First-principles data

a single Zn adatom on monolayer 1T-PtS2 was studied in transition-state theory on r²SCAN+rVV10 (remark: this method missed its lab check on barriers; only a scale, as the barrier is under 3 kT), where its site-to-site jump frequency per path along the easiest direction at 400 °C equals 7.2e+11 s⁻¹. a single Cu adatom on Ta(110) with Bi in a quarter of its top layer was studied in transition-state theory on PBEsol with r²SCAN+rVV10's prefactor (remark: not checked against measurements; the adatom is metastable, as it's lower once it enters or rearranges the surface; probably depends on the cell's size; the added element's arrangement is assumed), where its site-to-site jump frequency per path along the easiest direction at 25 °C equals 0.036 s⁻¹, its site-to-site jump frequency per path along the easiest direction at 100 °C equals 23 s⁻¹, its site-to-site jump frequency per path along the easiest direction at 250 °C equals 36000 s⁻¹ and its site-to-site jump frequency per path along the easiest direction at 400 °C equals 2.2e+06 s⁻¹.